C2Cl4N3P (Cmcm), -0.75% biaxial strain in the (010) plane by rVV10 → calculated lowest direct band-gap energy E_dir 3.492 eV
trigonal W₂CrTe₄Se₂ (P3m1) by r2SCAN+rVV10 → mass density 8.096 g cm⁻³, mean nearest-neighbor separation 2.656 angstrom, a-axis lattice constant 3.512 angstrom, lattice parameter c 20.89 angstrom, ⟨dNN⟩ (Te site, 3-fold coordination) 2.721 angstrom
triclinic Sb₃As₅O₁₄ (P1̄) by r2SCAN → hole conductivity effective mass (directional harmonic mean) 1.639 m₀
cubic VCd₃ (Pm3̄m) by PBEsol → mean density of states in a window of roughly ±0.2 eV centred on EF 1.010 states/eV per atom, Fermi-surface average of vF 3.042 10⁵ m/s, degree of spin polarisation around EF 26.85 %, Voigt–Reuss–Hill shear modulus 23.86 GPa, Young's modulus (Voigt–Reuss–Hill average) 63.54 GPa, C11 71.99 GPa